First-principles data

| Crystal | Space group | Case | Method | Remark | MFP below which phonons contribute 50% of the lattice thermal conductivity [nm] |
|---|---|---|---|---|---|
| rhombohedral ZnInGaO₄ | R3m | Er incorporated on the Zn sublattice (ErZn), ordered model, charge +1, no free-carrier scattering, 1e20 defects/cm³, 300 K, relaxation-time approximation | HSE06 (partly with r²SCAN force constants) + T-matrix and Boltzmann transport | the same calculation in r2SCAN missed its lab check on dopants that give free carriers; the defect's scattering is probably a little low; the real, disordered material conducts heat much less well | 170 |